Relaxed structures from a DFT study of these cases:
- B on Si's site with added H near the interface of Si3N4 on Si(001)
- B on Si's site near the interface of Si3N4 on Si(001)

They can include metastable forms and reference structures, such as a clean host or a free molecule. Learned potentials proposed many of the starting structures, and made any amorphous part.

A periodic cell (BH18N72Si162, charge -1), relaxed in HSE06:
253
Lattice="11.5491 0 0 0 11.5491 0 0.5542 0.4135 28.1478" pbc="T T T"
H 7.207 2.566 0.013
Si 6.558 8.941 0.045
N 6.869 3.533 0.062
N 11.409 5.004 0.113
N 6.542 10.629 0.122
H 0.111 5.967 0.294
N 4.05 3.943 0.479
N 4.155 0.217 0.576
Si 9.705 0.446 0.815
Si 9.925 4.545 0.994
Si 9.717 8.468 0.971
Si 2.493 3.465 1.159
Si 5.646 3.804 1.246
Si 2.547 11.52 1.245
Si 2.824 7.727 1.364
Si 5.64 11.408 1.42
Si 5.217 7.832 1.573
Si 9.959 2.357 2.236
Si 2.132 5.664 2.368
Si 9.773 6.386 2.384
Si 9.636 10.198 2.496
Si 5.985 1.906 2.607
Si 5.889 5.816 2.553
Si 2.168 9.645 2.598
Si 2.267 1.804 2.716
Si 5.721 9.68 2.948
Si 0.187 6.058 3.718
Si 0.198 2.14 3.803
Si 8.037 2.143 3.758
Si 7.889 6.062 3.808
Si 0.103 9.883 3.791
Si 3.959 5.787 3.926
Si 7.831 9.847 3.972
Si 4.132 1.915 4.089
Si 3.844 9.74 4.24
Si 0.179 4.106 5.119
Si 7.933 4.075 5.134
Si 0.165 0.223 5.222
Si 0.17 7.925 5.167
Si 7.917 0.249 5.273
Si 4.042 3.925 5.32
Si 7.88 7.904 5.287
Si 3.928 7.722 5.365
Si 3.983 0.108 5.541
Si 9.83 4.055 6.533
Si 2.056 4.029 6.578
Si 6.019 4.03 6.574
Si 5.932 7.848 6.612
Si 9.839 7.907 6.618
Si 9.836 0.131 6.664
Si 1.986 0.156 6.749
Si 6.012 0.177 6.7
Si 1.996 7.896 6.675
Si 9.825 2.14 7.922
Si 9.824 5.954 7.939
Si 2.022 2.145 7.99
Si 5.976 2.143 7.991
Si 2.038 5.939 7.96
Si 5.967 5.936 7.968
Si 5.97 9.755 7.997
Si 1.85 9.77 8.138
Si 10.017 9.766 8.116
Si 3.998 2.147 9.295
Si 7.916 2.143 9.318
Si 3.998 5.965 9.284
Si 7.893 5.956 9.313
Si 7.935 9.739 9.325
Si 3.96 9.774 9.288
B 11.713 9.753 9.348
Si 11.684 2.086 9.372
Si 11.709 5.985 9.355
Si 11.708 11.507 10.474
Si 4.006 0.173 10.594
Si 7.895 0.172 10.603
Si 11.719 8.036 10.573
Si 3.993 4.071 10.671
Si 7.883 4.066 10.707
Si 11.712 4.059 10.719
Si 7.877 7.832 10.738
Si 4.004 7.86 10.695
Si 2.05 0.179 11.895
Si 5.946 0.22 11.909
Si 9.841 11.65 11.912
Si 5.913 4.085 12.031
Si 9.844 7.816 12.042
Si 2.099 4.079 12.081
Si 9.805 4.072 12.079
Si 5.914 7.832 12.086
Si 2.064 7.861 12.053
Si 9.823 2.04 13.225
Si 2.125 2.081 13.306
Si 5.884 2.123 13.299
Si 9.791 9.761 13.332
Si 2.071 9.859 13.305
Si 5.975 9.871 13.27
Si 5.882 5.917 13.543
Si 9.819 5.944 13.547
Si 2.118 5.955 13.552
Si 7.868 2.014 14.499
Si 11.726 2.023 14.577
Si 4.038 10.021 14.555
Si 7.865 9.741 14.666
Si 11.705 9.781 14.692
Si 4.01 2.177 14.755
Si 7.824 5.856 14.89
Si 11.76 5.93 14.964
Si 4.009 5.931 15.075
Si 7.852 11.725 15.91
Si 4.112 8.219 15.956
Si 11.645 11.724 16.004
Si 4.011 0.278 16.112
Si 7.878 3.74 16.052
Si 11.719 3.793 16.08
Si 7.772 7.87 16.135
Si 11.837 7.984 16.229
Si 3.988 3.798 16.534
H 9.617 9.808 17.132
Si 9.69 0.679 17.268
Si 9.802 3.151 17.27
Si 9.743 8.315 17.296
Si 5.9 8.531 17.446
Si 2.353 8.681 17.384
Si 6.029 11.706 17.372
Si 1.991 11.787 17.387
Si 6.175 3.215 17.625
Si 1.81 3.308 17.718
N 6.079 10.134 18.156
N 2.112 10.247 18.249
N 6.278 1.554 18.449
N 1.631 1.641 18.47
N 2.77 7.437 18.543
N 5.646 7.385 18.732
H 6.374 6.68 18.797
N 9.812 3.99 18.865
N 6.654 4.33 18.933
N 1.342 4.52 18.937
H 11.587 7.196 18.886
H 6.819 10.096 18.865
N 4.022 5.101 19.431
Si 4.175 6.835 19.402
N 11.144 9.883 19.432
Si 9.944 11.149 19.382
Si 1.359 7.338 19.532
Si 9.834 8.71 19.608
Si 8.232 4.064 19.661
Si 11.337 4.24 19.751
Si 1.256 10.149 19.781
Si 0.795 1.365 20.034
N 8.77 10.073 20.116
N 10.687 0.863 20.208
Si 6.419 1.697 20.206
Si 5.377 4.303 20.178
Si 2.476 4.896 20.256
H 10.068 1.643 20.395
N 1.641 8.733 20.546
N 7.829 2.625 20.608
N 5.111 2.71 20.7
N 0.512 2.92 20.652
N 1.745 6.333 20.81
N 1.608 11.536 20.797
H 4.009 10.246 20.884
N 9.311 7.763 20.987
H 6.152 8.691 21.024
N 8.402 5.048 21.077
N 4.155 7.169 21.18
N 10.955 5.058 21.264
N 6.002 0.573 21.503
Si 2.579 7.719 21.526
H 6.528 5.788 21.596
Si 8.37 9.222 21.594
N 5.787 5.104 21.654
Si 9.604 6.149 21.681
N 6.643 9.239 21.728
N 3.096 4.378 21.806
N 4.004 10.407 21.89
Si 11.256 3.481 22.037
Si 8.314 3.589 21.985
Si 4.896 1.799 22.155
Si 4.289 5.7 22.204
Si 2.662 11.48 22.224
Si 5.717 10.585 22.29
N 3.18 1.58 22.359
N 9.792 2.766 22.37
H 11.602 8.73 22.473
Si 2.512 3.111 22.83
H 11.025 11.573 22.811
N 11.314 7.952 23.051
N 2.414 8.079 23.113
N 0.83 3.049 23.213
N 8.982 9.542 23.227
N 9.285 6.418 23.416
N 8.011 3.807 23.696
N 5.447 2.027 23.817
Si 9.823 8.083 23.826
N 2.097 10.846 23.797
N 10.894 11.53 23.819
N 8.231 0.944 23.868
Si 9.119 2.412 23.897
N 4.228 5.938 23.913
Si 1.113 7.427 23.94
N 6.066 10.82 24.002
N 1.373 5.788 24.112
H 4.43 7.928 24.244
Si 9.234 11.078 24.186
Si 2.668 9.257 24.308
Si 6.595 0.878 24.449
N 3.088 3.521 24.373
Si 8.398 5.32 24.48
H 0.617 5.276 24.557
N 4.301 8.832 24.688
Si 12 2.752 24.84
Si 2.841 5.194 24.753
Si 0.804 11.547 24.776
N 7.046 6.285 24.894
Si 5.495 5.632 25.022
N 10.293 2.525 25.061
Si 4.469 2.784 25.071
N 1.405 8.447 25.319
Si 5.565 9.768 25.287
N 1.303 1.489 25.535
N 10.099 8.403 25.549
N 5.235 4.131 25.792
N 11.955 4.084 25.912
N 8.804 10.83 25.857
N 9.115 4.878 26.015
N 11.894 10.723 26.148
N 6.579 1.001 26.191
N 3.932 1.718 26.315
Si 10.313 3.721 26.254
N 6.984 8.831 26.283
Si 11.661 9.048 26.257
Si 6.773 7.066 26.447
Si 8.818 9.22 26.357
N 2.823 5.327 26.494
N 4.757 10.571 26.523
N 5.197 6.508 26.567
Si 2.315 1.712 26.948
Si 5.044 0.622 27.008
H 4.047 10.028 26.992
Si 8 11.928 27.04
Si 4.449 5.051 27.08
Si 1.427 4.564 27.173
H 10.253 3.233 27.632
Si 8.588 5.078 27.69
N 7.794 6.578 27.693
Si 11.994 11.079 27.83
N 9.034 1.311 27.91
N 2.079 3.176 27.945
N 11.595 9.255 28.02
N 2.035 11.882 28.001
H 8.382 7.31 28.077
H 3.001 8.322 28.08
N 8.84 8.995 28.064

A periodic cell (BH18N72Si162, net moment 1 μB), relaxed in HSE06:
253
Lattice="11.5491 0 0 0 11.5491 0 0.5542 0.4135 28.1478" pbc="T T T"
H 7.207 2.565 0.012
Si 6.558 8.942 0.039
N 6.872 3.532 0.068
N 11.418 5 0.124
N 6.549 10.63 0.129
H 0.1 5.973 0.275
N 4.05 3.94 0.482
N 4.156 0.215 0.58
Si 9.708 0.443 0.812
Si 9.928 4.544 0.992
Si 9.717 8.469 0.966
Si 2.494 3.459 1.157
Si 5.646 3.803 1.245
Si 2.548 11.52 1.244
Si 2.824 7.727 1.368
Si 5.642 11.406 1.42
Si 5.219 7.834 1.573
Si 9.959 2.355 2.24
Si 2.132 5.664 2.374
Si 9.773 6.386 2.388
Si 9.635 10.194 2.501
Si 5.986 1.906 2.611
Si 5.887 5.816 2.554
Si 2.165 9.642 2.604
Si 2.267 1.805 2.722
Si 5.719 9.677 2.953
Si 0.186 6.056 3.72
Si 0.2 2.14 3.805
Si 8.039 2.142 3.761
Si 7.889 6.061 3.809
Si 0.098 9.883 3.792
Si 3.959 5.784 3.929
Si 7.828 9.849 3.975
Si 4.134 1.914 4.091
Si 3.84 9.744 4.242
Si 0.177 4.107 5.126
Si 7.932 4.075 5.138
Si 0.163 0.224 5.226
Si 0.167 7.926 5.174
Si 7.918 0.25 5.277
Si 4.041 3.923 5.326
Si 7.879 7.903 5.291
Si 3.932 7.718 5.369
Si 3.983 0.106 5.548
Si 9.829 4.054 6.537
Si 2.056 4.029 6.581
Si 6.021 4.029 6.577
Si 5.933 7.85 6.616
Si 9.835 7.909 6.621
Si 9.834 0.132 6.667
Si 6.012 0.177 6.702
Si 1.995 7.901 6.676
Si 1.985 0.159 6.751
Si 9.822 2.139 7.926
Si 9.821 5.955 7.942
Si 2.022 2.145 7.994
Si 5.974 2.141 7.993
Si 2.041 5.941 7.961
Si 5.964 5.934 7.97
Si 5.969 9.757 8
Si 1.852 9.775 8.143
Si 10.016 9.77 8.12
Si 3.998 2.148 9.295
Si 7.913 2.144 9.319
Si 3.999 5.967 9.285
Si 7.892 5.957 9.314
Si 7.935 9.739 9.326
Si 3.96 9.774 9.289
B 11.709 9.752 9.347
Si 11.682 2.087 9.371
Si 11.707 5.988 9.353
Si 11.711 11.509 10.47
Si 4.006 0.174 10.591
Si 7.893 0.172 10.602
Si 11.722 8.04 10.57
Si 3.991 4.071 10.669
Si 7.879 4.065 10.706
Si 11.714 4.059 10.715
Si 7.876 7.834 10.736
Si 4.004 7.861 10.693
Si 2.051 0.18 11.893
Si 5.944 0.22 11.909
Si 9.841 11.651 11.908
Si 5.91 4.087 12.029
Si 9.844 7.815 12.039
Si 2.098 4.081 12.078
Si 9.803 4.074 12.075
Si 5.913 7.832 12.084
Si 2.065 7.861 12.052
Si 9.823 2.042 13.22
Si 2.124 2.083 13.3
Si 5.881 2.124 13.294
Si 9.793 9.763 13.326
Si 2.07 9.86 13.301
Si 5.975 9.869 13.266
Si 5.881 5.918 13.54
Si 9.819 5.945 13.543
Si 2.117 5.956 13.549
Si 7.865 2.017 14.496
Si 11.728 2.025 14.575
Si 4.038 10.021 14.554
Si 7.864 9.742 14.662
Si 11.706 9.78 14.691
Si 4.007 2.181 14.753
Si 7.823 5.857 14.886
Si 11.761 5.93 14.962
Si 4.009 5.931 15.074
Si 7.856 11.726 15.904
Si 7.879 3.742 16.049
Si 4.112 8.217 15.952
Si 11.642 11.726 15.999
Si 4.012 0.28 16.106
Si 11.719 3.795 16.077
Si 7.776 7.87 16.129
Si 11.837 7.983 16.226
Si 3.988 3.8 16.533
H 9.614 9.808 17.122
Si 9.69 0.68 17.268
Si 9.803 3.153 17.27
Si 9.743 8.317 17.297
Si 5.9 8.531 17.444
Si 2.355 8.681 17.383
Si 6.03 11.708 17.371
Si 1.991 11.788 17.386
Si 6.176 3.215 17.627
Si 1.808 3.308 17.719
N 6.08 10.135 18.148
N 2.11 10.247 18.243
N 6.28 1.554 18.445
N 1.629 1.641 18.464
N 2.77 7.436 18.537
N 5.646 7.384 18.725
H 6.379 6.686 18.802
N 9.812 3.991 18.862
N 6.655 4.329 18.931
N 1.342 4.519 18.934
H 11.589 7.196 18.881
H 6.804 10.095 18.873
N 4.022 5.099 19.426
Si 4.176 6.834 19.4
N 11.144 9.883 19.428
Si 9.944 11.149 19.384
Si 1.36 7.337 19.529
Si 9.834 8.711 19.609
Si 8.233 4.064 19.661
Si 11.337 4.24 19.751
Si 1.256 10.149 19.78
Si 0.796 1.365 20.034
N 8.77 10.074 20.116
N 10.687 0.865 20.203
Si 6.42 1.696 20.208
Si 5.376 4.302 20.178
Si 2.476 4.895 20.255
H 10.068 1.643 20.396
N 1.643 8.733 20.541
N 7.83 2.625 20.607
N 5.111 2.708 20.697
N 0.515 2.92 20.651
N 1.746 6.332 20.807
N 1.609 11.536 20.794
H 4.01 10.242 20.886
N 9.311 7.763 20.985
H 6.147 8.679 21.038
N 8.403 5.048 21.076
N 4.157 7.168 21.177
N 10.956 5.057 21.263
N 6.003 0.573 21.503
Si 2.581 7.719 21.524
H 6.529 5.787 21.593
Si 8.369 9.222 21.595
N 5.787 5.104 21.652
Si 9.604 6.149 21.681
N 6.643 9.238 21.729
N 3.097 4.377 21.805
N 4.004 10.407 21.892
Si 11.257 3.48 22.037
Si 8.315 3.589 21.985
Si 4.896 1.798 22.155
Si 4.29 5.7 22.203
Si 2.663 11.48 22.224
Si 5.717 10.584 22.291
N 3.181 1.58 22.358
N 9.793 2.765 22.37
H 11.602 8.732 22.475
Si 2.513 3.111 22.83
H 11.027 11.572 22.813
N 11.314 7.951 23.049
N 2.415 8.078 23.111
N 0.83 3.049 23.215
N 8.982 9.542 23.227
N 9.285 6.418 23.415
N 8.012 3.808 23.697
N 5.447 2.026 23.818
Si 9.823 8.083 23.824
N 2.097 10.846 23.797
N 10.894 11.531 23.821
N 8.232 0.944 23.87
Si 9.119 2.412 23.897
N 4.229 5.938 23.913
Si 1.114 7.426 23.938
N 6.066 10.819 24.004
N 1.374 5.787 24.111
H 4.429 7.928 24.249
Si 9.234 11.078 24.186
Si 2.668 9.256 24.305
Si 6.596 0.878 24.449
N 3.088 3.52 24.374
Si 8.398 5.321 24.479
H 0.617 5.275 24.552
N 4.3 8.832 24.691
Si 11.999 2.751 24.84
Si 2.842 5.193 24.752
Si 0.805 11.546 24.775
N 7.047 6.286 24.897
Si 5.496 5.632 25.023
N 10.292 2.525 25.063
Si 4.47 2.783 25.07
N 1.405 8.445 25.318
Si 5.563 9.769 25.287
N 1.302 1.489 25.537
N 10.1 8.402 25.549
N 5.236 4.13 25.794
N 11.954 4.083 25.915
N 8.807 10.83 25.86
N 9.114 4.881 26.018
N 11.897 10.721 26.149
N 6.581 1 26.194
N 3.933 1.718 26.317
Si 10.311 3.722 26.254
N 6.985 8.831 26.288
Si 11.663 9.046 26.253
Si 6.773 7.064 26.449
Si 8.821 9.22 26.356
N 2.823 5.325 26.495
N 4.761 10.569 26.53
N 5.197 6.507 26.57
Si 2.316 1.711 26.946
Si 5.045 0.622 27.007
H 4.04 10.031 26.986
Si 8.003 11.928 27.039
Si 4.45 5.049 27.078
Si 1.429 4.562 27.172
H 10.246 3.24 27.636
Si 8.587 5.08 27.689
N 7.79 6.578 27.701
Si 11.997 11.074 27.829
N 9.036 1.312 27.914
N 2.079 3.174 27.949
N 11.598 9.252 28.021
N 2.035 11.883 28.006
H 8.383 7.31 28.078
H 2.997 8.318 28.086
N 8.841 8.995 28.065

A periodic cell (BH19N72Si162, charge -2), relaxed in r2SCAN:
254
Lattice="11.5491 0 0 0 11.5491 0 0.5542 0.4135 28.1478" pbc="T T T"
N 6.854 3.553 0.03
N 11.395 5.042 0.077
Si 6.566 8.961 0.057
N 6.555 10.65 0.119
H 0.138 5.984 0.307
N 4.038 3.956 0.465
N 4.158 0.229 0.569
Si 9.712 0.468 0.806
Si 9.923 4.572 0.984
Si 9.719 8.478 0.98
Si 2.479 3.483 1.152
Si 5.639 3.824 1.228
Si 2.548 11.535 1.244
Si 2.814 7.748 1.333
Si 5.646 11.431 1.418
Si 5.208 7.848 1.551
Si 9.965 2.387 2.222
Si 2.126 5.69 2.357
Si 9.768 6.406 2.381
Si 5.884 5.835 2.537
Si 9.633 10.22 2.486
Si 5.987 1.942 2.58
Si 2.16 9.658 2.585
Si 2.264 1.827 2.705
Si 5.719 9.692 2.933
Si 8.028 2.189 3.725
Si 0.183 6.083 3.712
Si 0.199 2.173 3.789
Si 7.879 6.088 3.798
Si 0.098 9.908 3.78
Si 3.956 5.812 3.915
Si 7.824 9.871 3.958
Si 4.141 1.955 4.058
Si 3.841 9.755 4.223
Si 0.182 4.134 5.118
Si 7.931 4.103 5.127
Si 0.161 0.258 5.2
Si 7.888 0.296 5.226
Si 0.166 7.948 5.163
Si 4.043 3.951 5.31
Si 7.873 7.928 5.281
Si 3.924 7.742 5.364
Si 4 0.144 5.493
Si 9.828 4.094 6.529
Si 9.799 0.203 6.599
Si 6.019 4.049 6.572
Si 2.061 4.062 6.575
Si 5.928 7.863 6.613
Si 9.833 7.941 6.607
Si 2.012 0.219 6.691
Si 6.005 0.195 6.688
Si 1.992 7.922 6.673
Si 9.815 2.174 7.908
Si 9.815 5.992 7.938
Si 2.032 2.172 7.979
Si 5.973 2.156 7.983
Si 5.967 5.949 7.971
Si 2.054 5.969 7.963
Si 5.961 9.771 7.994
Si 9.971 9.866 8.013
Si 1.879 9.853 8.053
B 11.691 10.031 9.11
Si 11.684 2.11 9.35
Si 3.999 2.155 9.295
Si 7.912 2.153 9.312
Si 11.712 5.885 9.337
Si 4.004 5.963 9.3
Si 7.892 5.959 9.322
Si 3.946 9.785 9.285
Si 7.939 9.755 9.31
H 11.648 8.999 9.885
Si 11.706 11.581 10.439
Si 4.008 0.177 10.595
Si 7.892 0.177 10.599
Si 11.708 4.024 10.732
Si 3.996 4.064 10.688
Si 7.879 4.064 10.717
Si 7.879 7.841 10.736
Si 4.013 7.861 10.7
Si 11.747 7.543 10.956
Si 5.947 0.212 11.913
Si 9.845 11.633 11.895
Si 2.047 11.711 11.885
Si 5.915 4.078 12.047
Si 2.097 4.066 12.09
Si 9.798 4.057 12.088
Si 9.772 7.742 12.144
Si 5.924 7.819 12.098
Si 2.153 7.794 12.163
Si 9.819 2.016 13.227
Si 2.13 2.061 13.31
Si 5.883 2.112 13.309
Si 9.8 9.75 13.329
Si 2.078 9.85 13.317
Si 5.981 9.859 13.275
Si 2.15 5.906 13.606
Si 5.879 5.902 13.566
Si 9.785 5.888 13.604
Si 7.867 1.987 14.512
Si 11.726 2.007 14.579
Si 4.049 10.006 14.576
Si 7.873 9.718 14.669
Si 11.711 9.762 14.701
Si 4.011 2.165 14.773
Si 7.802 5.81 14.942
Si 11.761 5.912 14.978
Si 4.024 5.891 15.135
Si 7.851 11.693 15.922
Si 4.129 8.194 15.97
Si 11.646 11.707 16.01
Si 4.015 0.267 16.126
Si 7.862 3.709 16.073
Si 11.722 3.777 16.088
Si 7.773 7.846 16.146
Si 11.847 7.962 16.242
Si 4.01 3.774 16.568
H 9.609 9.778 17.16
Si 9.687 0.664 17.277
Si 9.8 3.132 17.27
Si 9.744 8.286 17.3
Si 2.365 8.67 17.388
Si 6.03 11.674 17.389
Si 1.994 11.773 17.393
Si 5.913 8.51 17.461
Si 6.171 3.173 17.63
Si 1.819 3.294 17.719
N 6.062 10.109 18.194
N 2.117 10.236 18.267
N 6.294 1.512 18.471
N 1.627 1.625 18.484
N 2.781 7.432 18.56
H 6.372 6.621 18.764
N 5.676 7.363 18.756
N 9.814 3.979 18.87
N 6.658 4.307 18.935
N 1.348 4.513 18.938
H 11.59 7.176 18.912
H 6.805 10.074 18.904
N 4.029 5.094 19.439
Si 4.191 6.827 19.407
Si 9.933 11.146 19.391
Si 1.364 7.329 19.543
N 11.136 9.879 19.453
Si 9.827 8.7 19.606
Si 8.235 4.05 19.66
Si 11.34 4.236 19.748
Si 1.251 10.139 19.792
Si 0.785 1.356 20.043
N 8.752 10.066 20.118
N 10.672 0.854 20.236
Si 6.428 1.668 20.214
Si 5.383 4.287 20.175
Si 2.48 4.886 20.257
H 10.052 1.642 20.39
N 7.834 2.607 20.618
N 1.638 8.726 20.562
N 5.116 2.693 20.697
N 0.509 2.914 20.655
N 1.755 6.324 20.821
N 1.596 11.527 20.812
H 4.01 10.239 20.874
N 9.305 7.753 20.988
H 6.143 8.669 21.026
N 8.401 5.039 21.077
N 4.167 7.166 21.189
N 10.96 5.06 21.262
N 6.003 0.554 21.514
Si 2.588 7.715 21.534
H 6.526 5.783 21.592
Si 8.36 9.211 21.593
N 5.793 5.088 21.659
Si 9.602 6.141 21.674
N 6.632 9.212 21.738
N 3.099 4.366 21.81
N 3.997 10.389 21.885
Si 11.257 3.482 22.037
Si 8.306 3.583 21.988
Si 4.895 1.79 22.153
Si 4.298 5.693 22.204
Si 2.66 11.467 22.226
Si 5.71 10.566 22.292
N 3.18 1.569 22.365
N 9.793 2.776 22.382
H 11.602 8.753 22.474
Si 2.513 3.102 22.832
H 11.033 11.568 22.798
N 11.317 7.972 23.054
N 2.421 8.075 23.121
N 0.828 3.039 23.214
N 8.973 9.537 23.228
N 9.298 6.411 23.414
N 7.997 3.805 23.703
N 5.449 2.033 23.814
Si 9.824 8.082 23.828
N 2.107 10.836 23.808
N 10.901 11.522 23.808
N 8.23 0.942 23.853
Si 9.112 2.413 23.901
N 4.228 5.941 23.91
Si 1.112 7.43 23.937
N 6.06 10.819 24.002
N 1.364 5.787 24.087
H 4.447 7.924 24.235
Si 9.236 11.078 24.176
Si 2.677 9.246 24.321
Si 6.595 0.88 24.441
N 3.089 3.526 24.372
H 0.603 5.271 24.522
Si 8.397 5.322 24.475
Si 2.833 5.201 24.74
N 4.312 8.821 24.693
Si 11.99 2.745 24.838
Si 0.808 11.541 24.774
N 7.049 6.299 24.88
Si 5.501 5.639 25.016
N 10.283 2.51 25.071
Si 4.474 2.795 25.067
N 1.411 8.433 25.331
Si 5.568 9.768 25.289
N 1.302 1.488 25.529
N 10.101 8.398 25.553
N 5.243 4.14 25.79
N 11.95 4.087 25.898
N 8.815 10.838 25.851
N 9.116 4.881 26.009
N 11.897 10.717 26.147
N 6.583 1.01 26.183
N 3.932 1.73 26.31
Si 10.309 3.721 26.252
N 6.987 8.843 26.272
Si 11.669 9.04 26.268
Si 6.774 7.082 26.438
Si 8.822 9.227 26.355
N 2.818 5.344 26.478
N 4.751 10.581 26.516
N 5.198 6.523 26.561
Si 2.313 1.723 26.941
Si 5.043 0.634 27.002
H 4.055 10.034 27.006
Si 8.008 11.943 27.031
Si 4.445 5.069 27.07
Si 1.419 4.582 27.156
H 10.27 3.258 27.634
Si 8.589 5.092 27.683
N 7.802 6.594 27.676
Si 12 11.086 27.829
N 9.044 1.336 27.889
N 2.066 3.191 27.93
H 2.988 8.346 28.048
N 11.604 9.255 28.029
N 2.042 11.891 27.992
H 7.741 2.997 28.129
H 8.384 7.324 28.075
N 8.845 9.012 28.064
